{"compound": "MgY₃Rh₈", "space_group": "Cm, monoclinic", "system": "neutral Y vacancy (next to 3 Mg, 12 Rh and 1 Y), 36-atom cell, from the pure elements", "method": "r2SCAN", "formation energy [eV]": 3.72}